| compound | symmetry | case | method | remark | result |
|---|---|---|---|---|---|
| AsAuN2V4 (11-20) | P-6m2, no. 187 | 4.5 Å thick layer | r2SCAN meta-GGA | - | work function φ 4.4 eV |
| AuCl2IRb4 | P2/m, no. 10 | Te_Cl center (site 2 of 2), 1 in every 8 substituted | r²SCAN+D3(BJ) | - | cell spin magnetic moment 1 Bohr magnetons; largest local magnetic moment (spin contribution) 0.771 Bohr magnetons |
| Ir2Si | Pnma, no. 62 | - | HSE06 hybrid DFT | - | calculated band gap 0.0 eV |
| Bi4F2OSr8 | I4/mmm, no. 139 | - | DFT (PBEsol) | - | calculated width of the largest electronic gap close to EF 0.840 eV; calculated ε(lowest unoccupied) − ε(highest occupied) 0.840 eV |
| orthorhombic germanium selenide | - | C_Se center, 1 in every 16 substituted | HSE06 hybrid DFT | doubtful: it includes the strain energy of another functional's geometry | ΔE_sub 4.1 eV |
| chalcopyrite BCuS2 | - | Pb_Cu center, 1 in every 8 substituted | MACE-MPA-0 (machine-learned potential) | - | ΔE_sub 2.3 eV |
| Al2As4BIn (11-20) | R3m, no. 160 | 9.8 Å thick layer | r2SCAN meta-GGA | - | calculated minimum vertical band gap 1.017 eV |
| HfS2Te2Zr | - | free-standing 2D crystal | r2SCAN meta-GGA | - | calculated band gap 0.0 eV |
| Ti3V2N4 | C2/m | - | DFT (PBEsol) | - | bulk elastic modulus 255 GPa |
| CrFe3Ta2 | R-3m, no. 166 | - | r2SCAN meta-GGA | doubtful | E_form 0.0 eV per atom |
| Ta4W5 (10-10) | P-3m1, no. 164 | 15.7 Å thick layer | BLYP | doubtful: it includes the strain energy of another functional's geometry | surface energy per unit area 2.7 J/m^2 |
| Ca2IrO4 | Cmmm, no. 65 | - | r2SCAN meta-GGA | - | a 6.763 angstrom; b-axis length 9.107 angstrom; c 3.243 angstrom; ρ 5.592 g/cm3; average nearest-neighbour interatomic distance 2.121 angstrom; mean Ca–neighbor distance (6 nearest neighbors) 2.344 angstrom |